First-principles data

Crystal  Space group  Case  Functional  Result
TiHfGe2Si2  F222  substitutional tantalum impurity at the titanium site, on 1 of 6 sublattice sites  r²SCAN  unit-cell edge length a 5.022 angstrom; lattice parameter b 8.623 angstrom; lattice parameter c 8.813 angstrom; average of the 10 shortest interatomic distances from the doping site 2.801 angstrom; ΔV/V (per-atom volumes) 0.000 %
W4S5Te3  Cm  -  PBE+D3(BJ)  unit-cell edge length a 26.51 angstrom; lattice parameter b 3.280 angstrom; lattice parameter c 5.617 angstrom; theoretical density 8.814 g/cm³; mean NN distance 2.481 angstrom; conventional unit cell angle β 99.50 deg